Relaxed structures from a DFT study of SiHI3 adsorbed on Mo/Si-terminated tetragonal MoSi2(110)

They can include metastable forms and reference structures, such as a clean host or a free molecule. Learned potentials proposed many of the starting structures, and made any amorphous part.

A slab (HI3Mo28Si57), relaxed in rev-vdW-DF2 with the first 42 atoms held:
89
Lattice="12.0174 0 0 -6.0044 10.4182 0 0 0 25" pbc="T T F"
Si 10.746 0.245 6
Mo 8.155 0.744 6
Si 5.564 1.243 6
Si 3.021 1.733 6
Mo 0.43 2.232 6
Si 9.857 2.732 6
Si 7.314 3.222 6
Mo 4.723 3.721 6
Si 2.132 4.22 6
Si -0.411 4.71 6
Mo -3.002 5.209 6
Si 6.424 5.708 6
Si 3.881 6.198 6
Mo 1.29 6.697 6
Si -1.301 7.197 6
Si -3.844 7.686 6
Mo 5.583 8.186 6
Si 2.992 8.685 6
Si 0.449 9.175 6
Mo -2.142 9.674 6
Si -4.733 10.173 6
Mo 0 0 8.274
Si 9.426 0.499 8.274
Si 6.884 0.989 8.274
Mo 4.293 1.488 8.274
Si 1.702 1.988 8.274
Si -0.841 2.477 8.274
Mo 8.585 2.977 8.274
Si 5.994 3.476 8.274
Si 3.451 3.966 8.274
Mo 0.86 4.465 8.274
Si -1.731 4.964 8.274
Si 7.744 5.454 8.274
Mo 5.153 5.953 8.274
Si 2.562 6.452 8.274
Si 0.019 6.942 8.274
Mo -2.572 7.441 8.274
Si 6.854 7.941 8.274
Si 4.312 8.431 8.274
Mo 1.721 8.93 8.274
Si -0.871 9.429 8.274
Si -3.413 9.919 8.274
Mo 8.153 0.752 10.52
Mo 0.431 2.243 10.523
Mo 4.72 3.723 10.509
Mo 9.009 5.21 10.548
Mo 1.289 6.685 10.524
Mo 5.576 8.186 10.508
Mo -2.147 9.668 10.518
Si 10.742 0.249 10.559
Si 5.565 1.244 10.563
Si 3.018 1.734 10.56
Si 9.852 2.743 10.581
Si 7.306 3.221 10.572
Si 2.135 4.218 10.57
Si -0.419 4.712 10.613
Si 6.423 5.71 10.563
Si 3.88 6.198 10.568
Si -1.306 7.186 10.582
Si -3.852 7.689 10.571
Si 2.991 8.685 10.558
Si 0.446 9.172 10.554
Si -4.736 10.172 10.565
Mo 12.009 0.009 12.712
Mo 4.287 1.484 12.709
Mo 5.159 5.961 12.721
Mo 1.714 8.923 12.704
Si 9.402 0.463 12.807
Si 6.895 0.959 12.812
Si 1.682 1.955 12.809
Si -0.828 2.479 12.796
Mo 8.566 2.946 12.771
Si 5.948 3.475 12.811
Si 3.486 3.966 12.817
Mo 0.897 4.458 12.78
Si 7.775 5.45 12.804
Si 2.559 6.48 12.811
Si 0.036 6.944 12.798
Mo -2.58 7.475 12.765
Si 6.817 7.958 12.804
Si 4.331 8.429 12.817
Si -0.878 9.458 12.806
Si -3.395 9.943 12.811
Si -1.741 4.961 13.146
I 8.609 2.876 15.618
I 0.953 4.441 15.646
I -2.509 7.515 15.611
Si -1.685 4.947 15.657
H -1.696 4.952 17.162

A slab (HI3Mo28Si57), relaxed in rev-vdW-DF2 with the first 42 atoms held:
89
Lattice="12.0174 0 0 -6.0044 10.4182 0 0 0 25" pbc="T T F"
Si 10.746 0.245 6
Mo 8.155 0.744 6
Si 5.564 1.243 6
Si 3.021 1.733 6
Mo 0.43 2.232 6
Si 9.857 2.732 6
Si 7.314 3.222 6
Mo 4.723 3.721 6
Si 2.132 4.22 6
Si -0.411 4.71 6
Mo -3.002 5.209 6
Si 6.424 5.708 6
Si 3.881 6.198 6
Mo 1.29 6.697 6
Si -1.301 7.197 6
Si -3.844 7.686 6
Mo 5.583 8.186 6
Si 2.992 8.685 6
Si 0.449 9.175 6
Mo -2.142 9.674 6
Si -4.733 10.173 6
Mo 0 0 8.274
Si 9.426 0.499 8.274
Si 6.884 0.989 8.274
Mo 4.293 1.488 8.274
Si 1.702 1.988 8.274
Si -0.841 2.477 8.274
Mo 8.585 2.977 8.274
Si 5.994 3.476 8.274
Si 3.451 3.966 8.274
Mo 0.86 4.465 8.274
Si -1.731 4.964 8.274
Si 7.744 5.454 8.274
Mo 5.153 5.953 8.274
Si 2.562 6.452 8.274
Si 0.019 6.942 8.274
Mo -2.572 7.441 8.274
Si 6.854 7.941 8.274
Si 4.312 8.431 8.274
Mo 1.721 8.93 8.274
Si -0.871 9.429 8.274
Si -3.413 9.919 8.274
Si 10.742 0.246 10.513
Mo 8.142 0.746 10.511
Mo 0.431 2.211 10.541
Mo 4.727 3.714 10.511
Mo 9.015 5.199 10.526
Mo 1.294 6.715 10.525
Mo 5.594 8.205 10.539
Mo -2.141 9.677 10.523
Si 5.557 1.244 10.562
Si 3.019 1.734 10.576
Si 9.861 2.739 10.574
Si 7.305 3.224 10.566
Si 2.137 4.222 10.563
Si -0.405 4.717 10.562
Si 6.432 5.704 10.57
Si 3.887 6.192 10.566
Si -1.298 7.197 10.572
Si -3.841 7.685 10.573
Si 2.996 8.679 10.574
Si 0.439 9.176 10.566
Si -4.724 10.172 10.574
Si 9.395 0.506 12.688
Mo 4.285 1.481 12.721
Mo 0.872 4.487 12.708
Mo 5.161 5.931 12.714
Mo -2.577 7.449 12.72
Si 6.859 0.991 12.806
Si -0.784 2.542 12.835
Mo 8.62 2.945 12.765
Si 5.988 3.463 12.831
Si 3.482 3.959 12.824
Si -1.726 5.018 12.821
Si 7.777 5.442 12.846
Si 2.552 6.424 12.816
Si 0.046 6.944 12.844
Si 4.348 8.351 12.835
Mo 1.769 8.949 12.763
Si -0.869 9.422 12.834
Si -3.393 9.918 12.835
Mo 11.972 0.011 12.856
Si 1.693 2.029 12.865
Si 6.843 7.904 12.86
H -5.359 10.236 14.47
Si 10.896 0.236 15.068
I 9.289 2.559 15.505
I 2.547 9.07 15.504
I 11.894 0.054 17.343

A slab (HI3Mo28Si57), relaxed in rev-vdW-DF2 with the first 42 atoms held:
89
Lattice="12.0174 0 0 -6.0044 10.4182 0 0 0 25" pbc="T T F"
Si 10.746 0.245 6
Mo 8.155 0.744 6
Si 5.564 1.243 6
Si 3.021 1.733 6
Mo 0.43 2.232 6
Si 9.857 2.732 6
Si 7.314 3.222 6
Mo 4.723 3.721 6
Si 2.132 4.22 6
Si -0.411 4.71 6
Mo -3.002 5.209 6
Si 6.424 5.708 6
Si 3.881 6.198 6
Mo 1.29 6.697 6
Si -1.301 7.197 6
Si -3.844 7.686 6
Mo 5.583 8.186 6
Si 2.992 8.685 6
Si 0.449 9.175 6
Mo -2.142 9.674 6
Si -4.733 10.173 6
Mo 0 0 8.274
Si 9.426 0.499 8.274
Si 6.884 0.989 8.274
Mo 4.293 1.488 8.274
Si 1.702 1.988 8.274
Si -0.841 2.477 8.274
Mo 8.585 2.977 8.274
Si 5.994 3.476 8.274
Si 3.451 3.966 8.274
Mo 0.86 4.465 8.274
Si -1.731 4.964 8.274
Si 7.744 5.454 8.274
Mo 5.153 5.953 8.274
Si 2.562 6.452 8.274
Si 0.019 6.942 8.274
Mo -2.572 7.441 8.274
Si 6.854 7.941 8.274
Si 4.312 8.431 8.274
Mo 1.721 8.93 8.274
Si -0.871 9.429 8.274
Si -3.413 9.919 8.274
Mo 8.155 0.75 10.514
Mo 0.429 2.238 10.5
Mo 4.724 3.74 10.544
Mo -2.994 5.207 10.522
Mo 1.284 6.697 10.505
Mo 5.575 8.168 10.543
Mo -2.144 9.662 10.514
Si 10.741 0.249 10.563
Si 5.563 1.238 10.565
Si 3.016 1.731 10.56
Si 9.868 2.727 10.556
Si 7.304 3.217 10.582
Si 2.132 4.222 10.561
Si -0.408 4.711 10.553
Si 6.42 5.707 10.594
Si 3.873 6.2 10.593
Si -1.287 7.197 10.56
Si -3.852 7.69 10.581
Si 2.99 8.684 10.56
Si 0.443 9.176 10.559
Si -4.735 10.176 10.563
Mo -0.007 0.03 12.711
Mo 4.277 1.461 12.71
Mo 8.575 2.975 12.745
Mo 0.87 4.473 12.707
Mo -2.59 7.437 12.743
Mo 1.725 8.928 12.701
Si 9.405 0.501 12.809
Si 6.886 0.954 12.808
Si 1.672 1.989 12.805
Si -0.83 2.49 12.805
Si 3.445 3.924 12.822
Si -1.703 4.962 12.796
Si 7.803 5.438 12.772
Si 0.028 6.95 12.825
Si 4.313 8.477 12.828
Si -0.891 9.434 12.816
Si -3.405 9.934 12.8
Si 5.933 3.43 12.887
Mo 5.169 5.952 12.941
Si 2.513 6.461 12.871
Si 6.81 8.006 12.885
Si 6.767 5.672 15.054
I 3.577 6.258 15.434
I 8.054 3.302 15.534
I -3.216 7.396 15.538
H 6.274 5.743 16.473

A slab (HI3Mo28Si57), relaxed in rev-vdW-DF2 with the first 42 atoms held:
89
Lattice="12.0174 0 0 -6.0044 10.4182 0 0 0 25" pbc="T T F"
Si 10.746 0.245 6
Mo 8.155 0.744 6
Si 5.564 1.243 6
Si 3.021 1.733 6
Mo 0.43 2.232 6
Si 9.857 2.732 6
Si 7.314 3.222 6
Mo 4.723 3.721 6
Si 2.132 4.22 6
Si -0.411 4.71 6
Mo -3.002 5.209 6
Si 6.424 5.708 6
Si 3.881 6.198 6
Mo 1.29 6.697 6
Si -1.301 7.197 6
Si -3.844 7.686 6
Mo 5.583 8.186 6
Si 2.992 8.685 6
Si 0.449 9.175 6
Mo -2.142 9.674 6
Si -4.733 10.173 6
Mo 0 0 8.274
Si 9.426 0.499 8.274
Si 6.884 0.989 8.274
Mo 4.293 1.488 8.274
Si 1.702 1.988 8.274
Si -0.841 2.477 8.274
Mo 8.585 2.977 8.274
Si 5.994 3.476 8.274
Si 3.451 3.966 8.274
Mo 0.86 4.465 8.274
Si -1.731 4.964 8.274
Si 7.744 5.454 8.274
Mo 5.153 5.953 8.274
Si 2.562 6.452 8.274
Si 0.019 6.942 8.274
Mo -2.572 7.441 8.274
Si 6.854 7.941 8.274
Si 4.312 8.431 8.274
Mo 1.721 8.93 8.274
Si -0.871 9.429 8.274
Si -3.413 9.919 8.274
Mo 8.156 0.739 10.5
Mo 0.43 2.226 10.514
Mo 4.725 3.732 10.514
Mo -2.995 5.227 10.543
Mo 1.297 6.697 10.504
Mo 5.575 8.187 10.522
Mo -2.143 9.655 10.545
Si 10.734 0.249 10.556
Si 5.569 1.246 10.56
Si 3.022 1.738 10.564
Si 9.861 2.727 10.563
Si 7.315 3.219 10.563
Si 2.138 4.218 10.559
Si -0.409 4.71 10.56
Si 6.433 5.704 10.581
Si 3.867 6.198 10.56
Si -1.293 7.195 10.592
Si -3.84 7.688 10.595
Si 2.989 8.684 10.553
Si 0.448 9.173 10.561
Si -4.723 10.177 10.582
Mo 0.01 0 12.745
Mo 4.308 1.515 12.709
Mo 8.592 2.947 12.711
Mo 0.856 4.466 12.702
Mo 5.17 5.956 12.743
Mo 1.711 8.922 12.706
Si 9.415 0.486 12.805
Si 6.913 0.988 12.804
Si 1.699 2.022 12.808
Si -0.82 2.475 12.809
Si 5.986 3.461 12.801
Si 3.471 3.96 12.815
Si -1.732 4.918 12.827
Si 2.553 6.444 12.824
Si 6.794 7.955 12.774
Si 4.283 8.433 12.796
Si -0.864 9.472 12.822
Si 7.788 5.389 12.884
Si 0.068 6.933 12.87
Mo -2.588 7.444 12.941
Si -3.353 9.965 12.888
Si -4.186 7.736 15.052
I -0.997 7.134 15.433
I 5.793 6.006 15.538
I -5.47 10.1 15.535
H -3.695 7.655 16.472

A slab (HI3Mo28Si57), relaxed in rev-vdW-DF2 with the first 42 atoms held:
89
Lattice="12.0174 0 0 -6.0044 10.4182 0 0 0 25" pbc="T T F"
Si 10.746 0.245 6
Mo 8.155 0.744 6
Si 5.564 1.243 6
Si 3.021 1.733 6
Mo 0.43 2.232 6
Si 9.857 2.732 6
Si 7.314 3.222 6
Mo 4.723 3.721 6
Si 2.132 4.22 6
Si -0.411 4.71 6
Mo -3.002 5.209 6
Si 6.424 5.708 6
Si 3.881 6.198 6
Mo 1.29 6.697 6
Si -1.301 7.197 6
Si -3.844 7.686 6
Mo 5.583 8.186 6
Si 2.992 8.685 6
Si 0.449 9.175 6
Mo -2.142 9.674 6
Si -4.733 10.173 6
Mo 0 0 8.274
Si 9.426 0.499 8.274
Si 6.884 0.989 8.274
Mo 4.293 1.488 8.274
Si 1.702 1.988 8.274
Si -0.841 2.477 8.274
Mo 8.585 2.977 8.274
Si 5.994 3.476 8.274
Si 3.451 3.966 8.274
Mo 0.86 4.465 8.274
Si -1.731 4.964 8.274
Si 7.744 5.454 8.274
Mo 5.153 5.953 8.274
Si 2.562 6.452 8.274
Si 0.019 6.942 8.274
Mo -2.572 7.441 8.274
Si 6.854 7.941 8.274
Si 4.312 8.431 8.274
Mo 1.721 8.93 8.274
Si -0.871 9.429 8.274
Si -3.413 9.919 8.274
Mo 8.16 0.768 10.545
Mo 0.434 2.23 10.515
Mo 4.718 3.72 10.518
Si -0.392 4.704 10.541
Mo 9.013 5.203 10.52
Si 6.404 5.708 10.539
Mo 1.292 6.699 10.518
Mo 5.58 8.185 10.511
Mo -2.145 9.654 10.532
Si 10.75 0.247 10.57
Si 5.561 1.241 10.569
Si 3.018 1.725 10.568
Si 9.87 2.737 10.572
Si 7.301 3.23 10.572
Si 2.142 4.217 10.572
Si 3.871 6.202 10.566
Si -1.292 7.194 10.577
Si -3.85 7.683 10.574
Si 2.99 8.694 10.573
Si 0.451 9.179 10.577
Si -4.729 10.167 10.57
Mo 4.286 1.472 12.714
Mo 0.866 4.465 12.712
Si -1.659 4.963 12.73
Si 7.669 5.473 12.733
Mo 5.139 5.951 12.708
Mo 1.731 8.968 12.732
Mo -6 10.41 12.72
Si 9.434 0.484 12.836
Si 6.875 0.972 12.835
Si 1.677 1.989 12.837
Mo 8.6 3.043 12.811
Si 3.487 3.949 12.848
Si 2.52 6.468 12.843
Si 0.084 6.957 12.836
Mo -2.586 7.382 12.768
Si 6.803 7.952 12.818
Si 4.341 8.418 12.83
Si -3.376 9.906 12.847
Si -0.779 2.457 12.86
Si 5.929 3.474 12.868
Si -0.921 9.431 12.854
H 8.49 2.238 14.406
Si 8.781 3.902 15.108
I -2.762 6.684 15.503
I -1.261 3.094 16.465
I 6.752 3.724 16.589
